Calculated properties

PBEsol+SOC run on Ta2NiS4 [P-3m1] finished: density of electronic states g(E) within roughly 0.2 eV on either side of the Fermi level = 0.564 states/eV per atom, maximum site-projected spin moment = 0.384 μB, largest magnitude of the atomic orbital moment μL = 0.038 μB
r²SCAN run on V2MoIr [Fm-3m], Ni substituting for Ir, 1 in 8 finished: density of electronic states g(E) within roughly 0.4 eV on either side of the Fermi level = 0.941 states/eV per atom, spin polarization P close to the Fermi level = 32.28 %, net spin magnetic moment per cell = 6.038 μB, maximum site-projected spin moment = 0.892 μB
HSE run on Y2Cu2GeSn [P3m1], (11-20) surface, 8.7 Å film (remark: doubtful) finished: density of electronic states g(E) within roughly 0.2 eV on either side of the Fermi level = 0.229 states/eV per atom
vdW-DF-cx run on intermetallic Ag2In3 [P4/mbm, No. 127], (100) face, 3.7 Å slab (remark: doubtful) finished: density of electronic states g(E) within roughly 0.2 eV on either side of the Fermi level = 0.431 states/eV per atom
N12-SX run on ordered CaPb2Te0.5Se1.5S [Pmm2, No. 25] finished: theoretical bandgap energy = 1.25 eV
GGA-PBEsol run on beta-Mn-type Mo3Al2C, molybdenum-site chromium, 1 out of 12 finished: cell parameter a = 6.798 angstrom, ⟨d⟩ from the doped site to its 2 NNs = 2.025 angstrom, relative change in volume per atom = -1.026 %
r2SCAN+rVV10 run on intermetallic NiAuSn3 [P2_1/c, No. 14], (001) face, 8.4 Å slab finished: work function φ = 4.39 eV
GGA-PBEsol run on intermetallic La4PdAg3 [P4/mmm, No. 123], (110) face, 5.3 Å slab finished: density of electronic states g(E) within roughly 0.2 eV on either side of the Fermi level = 1.354 states/eV per atom
LDA run on InAl3N3As [Pm, No. 6], arsenic-site tellurium, 1 out of 4 finished: density of electronic states g(E) within roughly 0.4 eV on either side of the Fermi level = 0.099 states/eV per atom
AM05 run on Y2Sc3 [I4/mmm], (110) surface, 4.8 Å film (remark: doubtful: it includes the strain energy of another functional's geometry) finished: surface energy = 1.18 J m-2
rev-vdW-DF2 run on intermetallic TaPt [Pmma, No. 51], (001) face, 19.9 Å slab finished: density of electronic states g(E) within roughly 0.2 eV on either side of the Fermi level = 0.828 states/eV per atom
r2SCAN+rVV10 run on intermetallic ScTi2Co3 [P4/mmm, No. 123], (101) face, 11.3 Å slab (remark: doubtful) finished: density of electronic states g(E) within roughly 0.2 eV on either side of the Fermi level = 0.526 states/eV per atom, spin polarization P close to the Fermi level = 41.59 %, maximum site-projected spin moment = 1.458 μB
GGA-PBEsol run on ordered Ga0.4Al0.6As0.6Sb0.4 [I-4m2, No. 119], (100) face, 6.2 Å slab finished: work function φ = 4.91 eV
HSE run on titanium molybdenum selenide TiMo2Se6 [P3m1, No. 156] finished: density of electronic states g(E) within roughly 0.4 eV on either side of the Fermi level = 0.103 states/eV per atom
optB88-vdW run on In5AlAs4Sb2 [P1, No. 1], neutral copper interstitial, 24-site supercell finished: theoretical E_gap (HOMO-LUMO) = 0.000 eV
GGA-PBEsol run on intermetallic Co2Pt2NiAl [P4mm, No. 99], (110) face, 5.7 Å slab finished: theoretical bandgap energy = 0.00 eV